Calculated properties

- CH2C(C)CCHCHC adsorbed on Ru(0001): rev-vdW-DF2 Bader net charge Q_ads -1.38 e, work-function difference between the surface with and without the adsorbate, one adsorbate per 1.02 nm² -0.66 eV, largest harmonic frequency of the adsorbed species 3115 cm⁻¹
- Ir(C2H4)Cp adsorbed on Ir(111): rev-vdW-DF2 Bader net charge Q_ads -0.06 e, work-function difference between the surface with and without the adsorbate, one adsorbate per 1.03 nm² -1.33 eV, largest harmonic frequency of the adsorbed species 3094 cm⁻¹
- Ni(acac)2 adsorbed on Al/Ni-terminated NiAl(110) precovered with 2.4 CH3 per nm², 1.64 nm² cell, acac: acetylacetonate: rev-vdW-DF2 Bader net charge Q_ads -0.99 e, adsorbate-induced work function change -0.73 eV, largest harmonic frequency of the adsorbed species 3096 cm⁻¹
- H2 adsorbed on Mo(110) precovered with 1.1 C6H6 per nm², 1.75 nm² cell: rev-vdW-DF2 Bader net charge Q_ads -0.17 e, adsorbate-induced work function change -0.06 eV, largest harmonic frequency of the adsorbed species 2552 cm⁻¹
- Ge(OMe)4 adsorbed on hydroxylated α-Al2O3(0001), with 15.3 bridging OH per nm², coverage 0.73 per nm², intact: r2SCAN+rVV10 sum of the net atomic Bader charges over the adsorbate 0.01 e, vacuum level shift ΔE_vac due to adsorption -0.38 eV
- SiH3(NMe2) adsorbed on Si(100)-(2×1), with one Cl on each dimer atom, coverage 0.85 per nm², intact: r2SCAN+rVV10 sum of the net atomic Bader charges over the adsorbate 0.03 e, vacuum level shift ΔE_vac due to adsorption -0.09 eV
- CH3CH2CHC* on Si-terminated TiSi2(021) (C49 phase, cell with a < c < b): rev-vdW-DF2 Bader net charge Q_ads -2.09 e, work-function difference between the surface with and without the adsorbate, one adsorbate per 1.36 nm² -0.29 eV, largest harmonic frequency of the adsorbed species 3013 cm⁻¹
- SiMe3F adsorbed on amorphous SiO2 with 4.1 OH per nm², coverage 0.69 per nm², intact: r2SCAN+rVV10 (remark: one small patch, and a learned potential made the glass; the surface is metastable, as it has a lower form) sum of the net atomic Bader charges over the adsorbate 0.01 e, vacuum level shift ΔE_vac due to adsorption -0.12 eV
- CH2CHCCHCHCHC/Rh(111) adsorption system: rev-vdW-DF2 Bader net charge Q_ads -0.57 e, work-function difference between the surface with and without the adsorbate, one adsorbate per 1.01 nm² -0.96 eV, largest harmonic frequency of the adsorbed species 3071 cm⁻¹
- Ru(dmbd)(CO)2 adsorbed on Al-terminated RuAl(100), dmbd: 2,3-dimethylbutadiene: rev-vdW-DF2 Bader net charge Q_ads -1.98 e, work-function difference between the surface with and without the adsorbate, one adsorbate per 1.61 nm² 0.29 eV, largest harmonic frequency of the adsorbed species 3056 cm⁻¹
- SiMe3(OH) adsorbed on hydroxylated monoclinic ZrO2(-111), with 4.5 bridging OH per nm², coverage 0.75 per nm², intact: r2SCAN+rVV10 (remark: at best metastable, as a reacted form is lower in r2SCAN+rVV10; a bond of the surface opens) sum of the net atomic Bader charges over the adsorbate 0.00 e, vacuum level shift ΔE_vac due to adsorption -0.20 eV
- Ti(N(CH3)2)2Cp(NH) adsorbed on N/Ti-terminated TiN(100): rev-vdW-DF2 (remark: some starts fell apart, so it may be short-lived) Bader net charge Q_ads -0.97 e, work-function difference between the surface with and without the adsorbate, one adsorbate per 1.34 nm² 0.37 eV, largest harmonic frequency of the adsorbed species 3393 cm⁻¹
- atomic fluorine on bare m-HfO2(-111), coverage 0.76 per nm²: r2SCAN+rVV10 sum of the net atomic Bader charges over the adsorbate -0.78 e, vacuum level shift ΔE_vac due to adsorption 0.11 eV, adsorbate magnetic moment, Hirshfeld spin analysis, magnitude 0.00 μ_B